formula & space group & system & functional & energy liberated on incorporation of O2 [eV per molecule] & gravimetric O2 uptake in the first step [%] \\
\hline
LaPdSi3 & I4mm, #107 & species: O2 & r2SCAN & 9.76 & 4.0 \\